r2SCAN ΔSCF on r2SCAN+rVV10 geometries predicts that an F atom (in F5W; bonded to W; accepting 2 H bonds from N; one of 4 alike) of the adsorbed product of the step N-H* + WF6 → N-WF5* + HF on TiN(111), with a full layer of NH in the places of the next N (coverage 1.08 per nm²) (remark: its lab check passed, but had no case like this; an idealized termination; the product may have lower forms) has a binding energy of the F 1s photoemission line (zero at the Fermi level, calibrated using one measured line) of 684.93 eV.
PBEsol on r2SCAN geometries predicts that Ca diffusing by the vacancy mechanism in W in Im-3m, cubic (W-site substitutional–vacancy pair, vacancy also on the W site) (remark: the same calculation in r2SCAN missed its lab check on differences between solutes) has a Q with thermal equilibrium vacancies of 4.85 eV and a diffusion activation energy at constant vacancy concentration of 1.44 eV.
RPBE//rev-vdW-DF2 predicts that the reaction Rh(acac)(cod)(g) → Rh(s) + 11/2 C2H2(g) + 2 CO(g) + 4 H2(g) (acac: acetylacetonate, cod: 1,5-cyclooctadiene) (remark: this method missed its lab check, putting depositions too far uphill) has an electronic energy change of the reaction, ΔE of 14.72 eV, a reaction free energy at 200 °C with each gas at 1 bar of 5.41 eV, a reaction free energy at 300 °C with each gas at 1 bar of 3.78 eV and a reaction free energy at 400 °C with each gas at 1 bar of 2.15 eV.
harmonic transition-state theory on optB88-vdW//rev-vdW-DF2 gives the reaction NH2* + O* → NH* + OH* on Si/Ti-terminated Ti5Si3(0001) (remark: the same calculation in rev-vdW-DF2 missed its lab check on barriers; the program warned about an electronic state; an adsorbed atom has sunk below the surface; a much lower path may exist) a log10 of the forward reaction rate per site in s⁻¹ at unit coverages and 200 °C of -15.3, a log10 of the forward reaction rate per site in s⁻¹ at unit coverages and 300 °C of -10.5 and a log10 of the forward reaction rate per site in s⁻¹ at unit coverages and 400 °C of -7.0.
r2SCAN on HSE06 geometries predicts that a substitutional Au atom complexed with a substitutional Se atom in diamond cubic Si in Fd-3m, cubic (charge +2, spin 1/2, about Cs symmetry, nucleus: Si with 3 Si at 2.32 to 2.38 Å and 1 Au at 2.43 Å, 4.04 Å from the atom with the most spin, mean of 2 alike) has a N↑ − N↓ in the atom's Voronoi cell of 0.075 electrons.
transition-state theory on RPBE predicts that a single W adatom on Cu(111) with Ge in a quarter of its top layer (remark: not checked against measurements; the adatom is metastable, as it's lower once it enters or rearranges the surface; functionals disagree on its spin; the added element's arrangement is assumed; the prefactor is assumed, and may be tenfold off) has a jump rate per path along the easiest diffusion direction at 25 °C of 1.5e+11 s⁻¹.
DFT (PBEsol) gives Si on an Al site at the Al-terminated θ-CuAl2(001)/Ta-terminated WC-type TaN(0001) coincidence interface (solute coverage 1 atom per 1.08 nm², 3:15 coincidence cell, 15° rotation, TaN strained 0.1% and -3.7%) (remark: the same calculation in r2SCAN missed its lab check; an idealized interface, with no sites tried inside the TaN; may depend strongly on the coverage; the conductor would break within itself first; the fracture surfaces are metastable) a Rice-Wang change in work of separation per solute atom, solute on the CuAl2 fracture surface (negative if embrittling) of 0.11 eV.
HSE06-D3(BJ)//r2SCAN+rVV10 gives the reaction NH2N(CH3)2(g) → NH2* + N(CH3)2* (dissociative adsorption; NH2 goes to the N atom and N(CH3)2 to the Ga atom) at two top atoms that face each other across a trough (bare Ga and bare N) on clean GaN(10-10) surface (1.32 nm² simulation cell) (remark: r2SCAN+rVV10 missed its lab check on barriers) an activation energy from the adsorbed state of 2.88 eV, an E_TS − E(separated reactants) of 0.59 eV and a barrier for the reverse reaction of 2.21 eV.
RPBE//rev-vdW-DF2 predicts that the surface step NH3* + F* → NH2* + HF* on the Mo/Si-terminated (110) surface of tetragonal MoSi2 (remark: not checked against measurements) has a reaction energy at infinite separation of the adsorbed species of 1.07 eV.
r2SCAN+rVV10 gives the ligand transfer O* + CH3COCl → O-CO(CH3)* + Cl*, which hands Cl to a top Mo atom (originally bonded to 6 O) on clean (010)-oriented α-MoO3 slab (in-plane supercell area: 1.29 nm2) (remark: the slab may be too thin) a TS Bader partial charge on the reacting Mo atom of 2.77 e, a TS Bader partial charge on the reacting O atom of -0.81 e, a TS Bader partial charge on the reacting C atom of 1.32 e and a TS Bader partial charge on the reacting Cl atom of -0.48 e.
HSE06-D3(BJ) gives the band of the Al-N stretch of N bonded to Al and two C (one mode per cell) at the reacting site after the step Hf(NMe2)4 → Hf(NMe2)3* + NMe2* on adsorbate-free AlN(10-10) (slab model with a cell area of 0.9 nm²) (remark: not checked against measurements; this method's intensities are noisy here, and weak ones by twofold or more; the product may have lower forms; less sure, as it couples to atoms that were held) a per-cell infrared absorption intensity for light polarized normal to the surface of 3.1 km/mol.
r2SCAN+rVV10 predicts that the band of the C-C stretch of CH3 bonded to C (mixed with the N-C stretch of CH2 bonded to C and N; the lower in wavenumber of 2 such; 2 modes per cell) at the reacting site after the step O-H* + O-Hf(NEtMe)3* → (O)2Hf(NEtMe)2* + HNEtMe (earlier: Hf(NEtMe)4 binds at O-H and loses NEtMe as HNEtMe) on amorphous SiO2 with 4.1 OH per nm² (1.5 nm² cell) (remark: such values missed their lab check in r2SCAN+rVV10; one small patch, and a learned potential made the glass; the product may have lower forms) has an intensity-weighted mean harmonic frequency of 901 cm^-1 and a harmonic wavenumber after deuteration (H → D) of 744 cm^-1.